{"formula": "Ag4As2Sr", "sg": "R-3m", "xc": "r2SCAN meta-GGA", "NN Ag–As separation [Å]": 2.69, "NN Sr–As separation [Å]": 3.24}